Computed values

formula, symmetry, method, remark, result, measured
hexagonal BeSe, P63/mmc, HSE06, -, theoretical least direct gap 3.27 eV; theoretical band gap with spin-orbit coupling 1.04 eV, "BeSe (F-43m): band gap = 4.0 eV; BeSe (zincblende, F-43m): smallest direct gap = 5.5 eV (direct gap at zone centre)"
triclinic NaCuI2Br6, P-1, r2SCAN+rVV10, -, field gradient Vzz (Na) -0.49 ×10²¹ V/m²; field gradient's asymmetry (Na) 0.82; quadrupole coupling size (Na) 1.23 MHz; highest NQR line (Na) 0.681 MHz; field gradient Vzz (Cu) -11.1 ×10²¹ V/m²; field gradient's asymmetry (Cu) 0.25, -
Na5PbO4, Pmmn, r2SCAN, -, magnetic moment 0.0 μB/atom, -
orthorhombic Ca4TlPbN2, Amm2, r2SCAN, -, "electrons per atom (filled shells, Tl 6s) 1.6; band centre from the Fermi level (filled shells, Tl 6s) -6.36 eV; electrons per atom (filled shells, Tl 6p) 2.2; band centre from the Fermi level (filled shells, Tl 6p) -1.95 eV; electrons per atom (filled shells, Pb 6s) 1.7; band centre from the Fermi level (filled shells, Pb 6s) -8.47 eV", -
trigonal Hf3V8W, P3m1, r2SCAN, -, field gradient Vzz (W) -2.38 ×10²¹ V/m²; field gradient's asymmetry (W) 0.00, -
KNaPb2F6, P21/c, r2SCAN, -, field gradient Vzz (K) -3.59 ×10²¹ V/m²; field gradient's asymmetry (K) 0.15; quadrupole coupling size (K) 5.24 MHz; highest NQR line (K) 2.63 MHz; field gradient Vzz (Na) -0.84 ×10²¹ V/m²; field gradient's asymmetry (Na) 0.65, -
Nd2(C2O4)3·6H2O, P-1, HSE06, 4f levels left out, theoretical least direct gap 5.06 eV, -
tetragonal RhAu2Zn3, P4/mmm, r2SCAN, -, volume 15 Å³/atom, -
orthorhombic HfZn3, Cmcm, r2SCAN, -, bulk modulus 115 GPa, -
monoclinic CsBa2MoF8, P2/m, r2SCAN+U shifted to the HSE06 gap, -, refractive index at long wavelengths 1.57; electronic permittivity 2.47; refractive index at 589 nm 1.58; birefringence at long wavelengths 0.033; birefringence at 589 nm 0.035; Abbe number 62, -
trigonal HfTi2Zn3, P-3m1, r2SCAN, -, states at the Fermi level per eV per atom of its element (Hf 5d) 0.27; states at the Fermi level per eV per atom of its element (Ti 3d) 0.48; states at the Fermi level per eV per atom of its element (Zn 3d) 0.006, -
rhombohedral NiPd3Ga4, R3, r2SCAN, -, plasma frequency 4.13 eV; rms Fermi velocity 5.72 ×10⁵ m/s; resistivity times mean free path 17.2 ×10⁻¹⁶ Ω m²; lowest plasma frequency 4.06 eV; highest plasma frequency 4.27 eV; resistivity times mean free path along best axis 16.4 ×10⁻¹⁶ Ω m², -